First-principles data

| Crystal | System | Theory | Remark | Result |
|---|---|---|---|---|
| protolysis reaction TiI4(g) + (CH3)2NNH2(g) → Ti(CH3N(CH3)NH)I3(g) + HI(g) | - | transition-state theory with Eckart tunneling on PBE0-D3(BJ)//ωB97X-D3(BJ) | the same calculation in ωB97M-V missed its lab check on rates; overstated, as the saddle lies below the reactants | log10 k_HPL at 100 °C (k in cm³/molecule/s) -13.9; log10 k_HPL at 200 °C (k in cm³/molecule/s) -14.2; log10 k_HPL at 300 °C (k in cm³/molecule/s) -14.4; log10 k_HPL at 400 °C (k in cm³/molecule/s) -14.5 |
| bare Cu(111) surface | H2O adsorbed on a full inhibitor layer of hexafluoroacetylacetone (enol) (bound by Hhfac → C5HO2F6* + ½ H2; 2.7 per nm²), 1.48 nm² supercell | r2SCAN+rVV10 | this method missed its lab check on layers' densities and losses; includes a rearrangement of the surface | molecular adsorption energy (negative if bound) -0.61 eV |
| α-cristobalite SiO2(101) with 4.9 single silanols per nm² | etch step (*O)3HfF + H2O(g) → (*O)2HfF(OH)···*OH (H2O adding across the Hf-O back bond; Hf in place of the reacting Si atom), 1.63 nm² cell | rev-vdW-DF2//r2SCAN+rVV10 | r2SCAN+rVV10 missed its lab check on barriers | activation barrier relative to the adsorbed reactants 0.81 eV; TS energy relative to isolated reactants -0.21 eV; backward barrier 0.09 eV |
| amorphous mixed oxide of indium, gallium and zinc in the atomic proportions 4:1:1 | In atom (bonded to 5 O; to 4 O without the defect; 3.41 Å from the defect) at interstitial H (charge -1; as a hydroxyl; nearest metals Zn at 2.5 Å, In at 2.8 Å, In at 2.8 Å, Ga at 3.0 Å and Ga at 3.1 Å) | r2SCAN | such values missed their lab check, which had only other elements; a learned potential made the glass; it may ionize in a larger cell; metals trap two of the electrons, and in HSE06 such forms are almost never as stable as charge +1 | ¹¹⁵In C_Q 245 MHz; quadrupolar asymmetry parameter ηQ 0.71 |
| Ru–Ru pair (neutral atoms, isolated) | lowest potential curve found, separated-atom asymptote set to zero | scalar-relativistic Hartree-Fock | not checked against measurements | interatomic potential at 0.3 Å 11357.5 eV; interatomic potential at 0.35 Å 7811.5 eV; interatomic potential at 0.4 Å 5405.0 eV; interatomic potential at 0.45 Å 3817.0 eV; interatomic potential at 0.5 Å 2788.7 eV; interatomic potential at 0.6 Å 1589.6 eV |
| amorphous Ga2O3 | O atom (bonded to 3 Ga at 1.86 to 1.90 Å), melt-quench model no. 4, without defects | r2SCAN with semicore states | such values missed their lab check; a learned potential made the glass | ¹⁷O quadrupolar coupling constant C_Q 6.12 MHz |
| amorphous In-Ga oxide (In:Ga = 2:1) | O atom (neighbours Ga at 1.95 Å (which has 4 O), In at 2.11 Å (5 O), In at 2.21 Å (5 O), In at 2.35 Å (6 O); 2.15 Å from the defect) at an O vacancy (charge +1; the missing O was bonded to 4 In; nearest metals In at 2.1 Å, In at 2.2 Å, In at 2.4 Å, In at 2.5 Å and Ga at 3.4 Å) | HSE06 on r2SCAN geometries | a learned potential made the glass; it may ionize in a larger cell; this form is never the stable one in HSE06 | atomic s spin population ρs in the PAW sphere 0.009 electrons; p-projected spin density integrated over the atomic PAW sphere 0.028 electrons |
| cubic gallium(III) arsenide | N interstitial, charge 0, spin 1/2, about C2v symmetry, nucleus: As with 1 N at 1.78 Å and 2 Ga at 2.41 Å, with the most spin | DD-PBE0 on HSE06 geometries | - | ⁷⁵As nuclear quadrupole coupling constant -89.8 MHz; spin-up minus spin-down electron count in the atom's Voronoi cell 0.616 electrons |
| gaseous GaCl3(C2H4)⁺ | doublet, in loosely held pieces, cation of: trichloro(ethylene)gallium | ωB97X-D3(BJ) | DFT may falsely share the charge between the ion's pieces | Hirshfeld atomic charge of Ga 0.60 e; lowest net atomic charge on Cl from Hirshfeld population analysis -0.10 e; most positive stockholder (Hirshfeld) charge of any Cl atom 0.04 e; Hirshfeld spin density on Ga 0.01; lowest integrated spin density on a single Cl atom (Hirshfeld partitioning) 0.00; highest Hirshfeld atomic spin density on any Cl atom 0.25 |
| atomic N adlayer on Al-terminated RuAl(100) | surface cell area 1.07 nm² | RPBE//rev-vdW-DF2 | not checked against measurements | average formation energy per adsorbate with respect to N2 gas, 0.9 adsorbates/nm² -0.27 eV; average formation energy per adsorbate with respect to N2 gas, 11.2 adsorbates/nm² -0.28 eV |
| bare Ru(0001) surface | dicarbonyl(cyclopentadienyl)(ethyl)ruthenium adsorbed on a full inhibitor layer of (dimethylamino)trimethylsilane (bound by SiMe3(NMe2) → SiC5H14N* + ½ H2; 1.9 per nm²), 1.57 nm² supercell | optB88-vdW//r2SCAN+rVV10 | not checked against measurements | molecular adsorption energy (negative if bound) -0.66 eV |
| gaseous SiF(NH3) | name: amminefluorosilicon | ωB97M-V//ωB97X-D3(BJ) | - | Si 3p AO contribution to the ionized MO (vertical ionization) 91 %; F 2p AO contribution to the ionized MO (vertical ionization) 6 %; r_rms of the orbital vacated on vertical ionisation 1.7 angstrom |
| the gas-phase dissociative ionization e⁻ + WF5(OSiMe3) → WF4(OSiMe3) + F⁺ + 2 e⁻ | - | PBE0-D3(BJ)//ωB97X-D3(BJ) | not checked against measurements | thermodynamic threshold (T = 0 K) 22.39 eV |
| InGaZnO4 (amorphous, low density, 5.53 g/cm³) | O atom (bonded to 2 In, 1 Ga and 1 Zn; 3.34 Å from the defect) at interstitial H (charge -1; as a hydroxyl; nearest metals In at 2.6 Å, Ga at 2.6 Å, Ga at 3.1 Å, In at 3.3 Å and Ga at 3.4 Å) | LAK on r2SCAN geometries | such values missed their lab check; a learned potential made the glass; metals trap two of the electrons, and in HSE06 such forms are almost never as stable as charge +1; the sign means little, as η is near 1 | ¹⁷O quadrupolar coupling constant C_Q -2.53 MHz |
| Σ59 (3 3 10)[1-10] symmetric tilt grain boundary in bcc Nb | - | PBEsol | not checked against measurements; may depend on the cell's size | separation energy 4.06 J/m2 |
| 4H-SiC (P63mc) with Sb on 0.781% of the Si sites (3.8×10²⁰ cm⁻³) | periodic array of neutral dopants, site beside 4 C (hexagonal), at the undoped r2SCAN lattice, site symmetry 3m, no spin-orbit coupling | TASK on r2SCAN geometries | the same calculation in HSE06 missed its lab check; another form is close in energy, and other methods may prefer it | EF − EV 3.165 eV; optical (conductivity) effective mass of electrons 0.389 m_e; ωp (unscreened) 1.16 eV |
| gas-phase ion-pair formation e⁻ + CoMe(CO) → CoMe⁻ + CO⁺ + e⁻ | - | CCSD(T)//ωB97X-D3(BJ) | not checked against measurements; a ground state's spin is unsure | thermodynamic threshold (T = 0 K) 14.92 eV |
| appearance of O⁺ from gaseous VOF3 under electron impact (co-products: VF3 + 2 e⁻) | - | CCSD(T)//ωB97X-D3(BJ) | not checked against measurements; some of this molecule's thresholds have a large triples correction | thermodynamic threshold (T = 0 K) 19.48 eV |
| gaseous BMeI2⁻ | doublet, anion of: diiodo(methyl)borane | ωB97X-D3(BJ) | - | d(B–C) 1.590 angstrom; centre-to-ligand B–I distance 2.243 angstrom; ∠C–B–I 113 °; iodine–boron–iodine angle 111 ° |
| 4H-carborundum | Er dopant on a Si site, 4H, Si(k) site, q = -1, defect concentration 1×10²⁰ cm⁻³, free-carrier scattering neglected | HSE06 (partly with r2SCAN force constants) + T-matrix and Boltzmann transport | the same calculation in r2SCAN missed its lab check on dopants that give free carriers; the defect's scattering is probably a little low; from a small supercell, whose images affect the defect strongly | mean phonon scattering rate at 2 THz due solely to defect-induced IFC changes 0.46 ns⁻¹; mean phonon scattering rate at 3 THz due solely to defect-induced IFC changes 3.0 ns⁻¹; mean phonon scattering rate at 4 THz due solely to defect-induced IFC changes 15 ns⁻¹; mean phonon scattering rate at 6 THz due solely to defect-induced IFC changes 330 ns⁻¹; mean phonon scattering rate at 8 THz due solely to defect-induced IFC changes 120 ns⁻¹; mean phonon scattering rate at 12 THz due solely to defect-induced IFC changes 51 ns⁻¹ |
| pseudomorphic Co on Pt(111) | - | r2SCAN+rVV10 | - | epitaxial strain vs. relaxed hcp (0001) of the film material (tension > 0) 12.7 % |
| reaction Ru(CH3C(CH2)C(CH2)CH2)* → Ru* + CH3C(CH2)C(CH2)CH2* on Ru/Si-terminated CsCl-type RuSi(110) | - | optB88-vdW//rev-vdW-DF2 | this method puts whole depositions too far uphill | reaction energy at infinite separation of the adsorbed species 1.28 eV |
| the reaction WHO2Cl* → WO2Cl* + H* on W(110) | - | rev-vdW-DF2 | this method puts whole depositions too far uphill | reaction energy at infinite separation of the adsorbed species -0.45 eV |
| Ge(110):H (1 H per top Ge) | etch step (*Ge)(*GeH)2GeH + H2O(g) + NH3(g) → (*Ge)(*GeH)2Ge(OH) + H2(g) + NH3(g) (H2O replacing H, with NH3 as the proton's relay), 1.36 nm² surface cell | transition-state theory on rev-vdW-DF2//r2SCAN+rVV10 | r2SCAN+rVV10 missed its lab check on barriers | log10 of the rate constant in s⁻¹ for passage from the adsorbed state through the TS at 25 °C -12.2; log10 of the rate constant in s⁻¹ for passage from the adsorbed state through the TS at 250 °C -2.8; log10 of the rate constant in s⁻¹ for passage from the adsorbed state through the TS at 600 °C 2.2 |